Calculated properties

Compound & System & Functional & Remark & Quadrupole coupling C_Q of ⁷¹Ga [MHz] & Field-gradient asymmetry η \\
\hline
amorphous form of InGaZnO$_{4}$ & Ga atom (bonded to 5 O at 1.85 to 2.05 Å), quenched structure 7, no defects & DFT-r2SCAN & such values missed their lab check; a learned potential made the glass & 16.3 & 0.86 \\